crystal & symmetry & method & remark & formation energy referenced to the P42/mnm phases of NbS$_2$ and TaS$_2$ [meV per atom] \\
\hline
tetragonal ordered Ta$_{0.5}$Nb$_{0.5}$S$_2$ & I4$_1$md & HSE06 hybrid DFT & doubtful: the cell and its end members may not have kept one structure & -4.080 \\